At the LAK on r2SCAN geometries level, an O atom (bonded to 1 In, 1 Ga and 1 Zn; 3.62 Å from the defect) at interstitial H (charge +1; as a hydroxyl; nearest metals Zn at 2.4 Å, Zn at 2.5 Å, In at 2.6 Å, Ga at 2.9 Å and In at 3.0 Å) in a-InGaZnO₄ cooled at a rate of 3 × 10¹² K/s (remark: such values missed their lab check; a learned potential made the glass; includes a lasting rearrangement of the glass) shows a ¹⁷O quadrupolar coupling constant C_Q of 3.20 MHz. According to HSE06 on r2SCAN geometries, an O atom (bonded to 3 In and 1 Zn; 3.67 Å from the defect) at interstitial H (charge -1; as a hydroxyl; nearest metals Zn at 2.4 Å, In at 2.6 Å, Zn at 2.6 Å, In at 2.7 Å and Zn at 2.9 Å) in amorphous phase of In-Ga-Zn-O with 5:1:3 cation stoichiometry (remark: such values missed their lab check; a learned potential made the glass; it may ionize in a larger cell; metals trap two of the electrons, and in HSE06 such forms are almost never as stable as charge +1; includes a lasting rearrangement of the glass) has a ¹⁷O quadrupolar coupling constant C_Q of -2.63 MHz. According to LAK on r2SCAN geometries, an O atom (bonded to 3 In; 3.11 Å from the defect) at interstitial H (charge -1; as a hydroxyl; nearest metals In at 2.6 Å, In at 2.7 Å, In at 3.0 Å, In at 3.0 Å and In at 3.1 Å) in amorphous phase of In-Ga-Zn-O with 3:1:2 cation stoichiometry (remark: such values missed their lab check; a learned potential made the glass; the structure isn't a minimum in HSE06; it may ionize in a larger cell; metals trap two of the electrons, and in HSE06 such forms are almost never as stable as charge +1; includes a lasting rearrangement of the glass) has a ¹⁷O quadrupolar coupling constant C_Q of -5.40 MHz. According to HSE06 on r2SCAN geometries, an O atom (bonded to 3 In; 3.43 Å from the defect) at interstitial H (charge -1; as a hydroxyl; nearest metals In at 2.5 Å, In at 2.6 Å, In at 2.7 Å, Zn at 2.8 Å and In at 2.8 Å) in amorphous phase of In-Ga-Zn-O with 3:1:1 cation stoichiometry (remark: such values missed their lab check; a learned potential made the glass; metals trap two of the electrons, and in HSE06 such forms are almost never as stable as charge +1; includes a lasting rearrangement of the glass) has a ¹⁷O quadrupolar coupling constant C_Q of 5.33 MHz.